First-principles data

Al3Rh2Y (P6/mmm) | r2SCAN meta-GGA | DOS at the Fermi level 0.57 per eV per atom
IrPdScZn (F-43m) | r2SCAN meta-GGA | DOS at the Fermi level 0.27 per eV per atom
NSSc4 (C2/m) | r2SCAN meta-GGA | DOS at the Fermi level 0.35 per eV per atom
FeSc2Zr (Cmcm) | r2SCAN meta-GGA | DOS at the Fermi level 0.75 per eV per atom
CuGa12Y4 (Im-3m) | r2SCAN meta-GGA | DOS at the Fermi level 0.43 per eV per atom
AgAu2Bi2 (P4/mbm) | r2SCAN meta-GGA | DOS at the Fermi level 0.36 per eV per atom
LaPd2ScSn2 (P-3m1) | r2SCAN meta-GGA | DOS at the Fermi level 0.35 per eV per atom
GeInMg (P-62m) | r2SCAN meta-GGA | DOS at the Fermi level 0.30 per eV per atom